Q: What does DFT (r2SCAN) give for the (001) surface of MgFe3Cr8O16 (P-4m2) (remark: may be polar)?
A: The specific surface energy is 1.46 J/m².

Q: What does DFT (r2SCAN) give for the (110) surface of Zn2GaO2N (Cmc21)?
A: The specific surface energy is 1.43 J/m².

Task: estimate the DFT (r2SCAN) result for the (101) surface of ZrTaSi (Pnma).
Answer: specific surface energy 2.28 J/m²

Task: estimate the DFT (r2SCAN) result for the (210) face of bismuth gallium nitride BiGa₁₅N₁₆ (Im3̄m) (remark: perhaps lowered by a distortion).
Answer: specific surface energy 0.76 J/m²

Q: What does DFT (r2SCAN) give for the (011̄3) face of lanthanum mercury oxide La₃HgO₂ (P3̄m1)?
A: The specific surface energy is 0.73 J/m².

Q: What does DFT (r2SCAN) give for the (001) face of iron platinum germanide Fe₅Pt₆Ge (Immm)?
A: The specific surface energy is 1.91 J/m².

Q: What does DFT (r2SCAN) give for the (0001) face of calcium bismuth oxide Ca₄Bi₂O₉ (P3̄c1)?
A: The specific surface energy is 0.87 J/m².

Q: What does r2SCAN+rVV10 give for the (132) face of gallium aluminum nitride Ga₂AlN₃ (Imm2)?
A: The specific surface energy is 2.42 J/m².

Task: estimate the DFT (r2SCAN) result for AlCOSc(213̄0) (P6₃mc).
Answer: specific surface energy 1.98 J/m²

Q: What does DFT (r2SCAN) give for the (011) surface of Ba4AuSn11O16 (P1)?
A: The specific surface energy is 0.40 J/m².

Q: What does DFT (r2SCAN) give for the (112̄0) face of zinc beryllium sulfide Zn₃BeS₄ (R3m)?
A: The specific surface energy is 0.49 J/m².

Task: estimate the DFT (r2SCAN) result for the (101) surface of Cu8Au (I4/mmm).
Answer: specific surface energy 1.66 J/m²

Q: What does DFT (r2SCAN) give for the (221̄) face of zirconium oxide Zr₅O₂ (C2/c)?
A: The specific surface energy is 1.80 J/m².

Task: estimate the DFT (r2SCAN) result for niobium gallium carbide MAX phase(101̄0).
Answer: specific surface energy 2.01 J/m²

Q: What does DFT (r2SCAN) give for AgMo₃Nb₈O₃₂(100) (P1) (remark: may be polar)?
A: The specific surface energy is 0.80 J/m².

Task: estimate the DFT (r2SCAN) result for the (010) face of tantalum boride Ta₃B₄ (Immm).
Answer: specific surface energy 3.74 J/m²

Task: estimate the r2SCAN+rVV10 result for C₆N₆O₃(102̄) (P2₁).
Answer: specific surface energy 0.15 J/m²

Task: estimate the DFT (r2SCAN) result for the (112̄1) face of ScPdZn intermetallic (P6̄2m).
Answer: specific surface energy 1.27 J/m²

Task: estimate the DFT (r2SCAN) result for the (022̄1) face of Mn₄Fe₃Al intermetallic (R3̄m).
Answer: specific surface energy 1.81 J/m²

Q: What does DFT (r2SCAN) give for the (101) face of scandium rhodium oxide ScRhO₃ (P2₁/c) (remark: may be polar)?
A: The specific surface energy is 2.07 J/m².

Q: What does DFT (r2SCAN) give for the (20-1) surface of HfNb6Mo2 (C2/m)?
A: The specific surface energy is 2.42 J/m².

Task: estimate the DFT (r2SCAN) result for F₄₈InNa₈Ni₈Tl₇(101̄1) (P312).
Answer: specific surface energy 0.47 J/m²

Task: estimate the r2SCAN+rVV10 result for the (023) face of sodium platinum selenide Na₂PtSe₂ (Cmc2₁) (remark: may be polar).
Answer: specific surface energy 0.70 J/m²

Q: What does r2SCAN+rVV10 give for the (011) face of Ca₃CuAg intermetallic (Pmc2₁)?
A: The specific surface energy is 0.79 J/m².